Calculated properties

A defect pair of an indium-for-hafnium substitution and a nitrogen-for-oxygen substitution in monoclinic HfO₂ (charge -1, spin 1/2, on the O site with 3 Hf at a mean 2.08 Å, about C1 symmetry, nucleus: N with 2 Hf at 2.10 to 2.16 Å and 1 In at 2.11 Å, part of the defect and with the most spin) was studied in HSE06 (remark: this charge is never the stable one), where its net p spin on the atom (in its PAW sphere) equals 0.534 electrons.